KLiMnO2 [#12] / LAK / max. atomic spin moment m_s 4.335 μB
CsHClF [#46], S(Cl), substitution level 1/8 / PBEsol (remark: doubtful) / max. atomic spin moment m_s 0.242 μB